DFT results

formula; space group; method; average volume per atom [Å³ per atom]
Co₆Mn₂TiAs₆; R-3; PBEsol; 14
Pb₄Si₄Ge₃C₅; Imm2; PBEsol; 18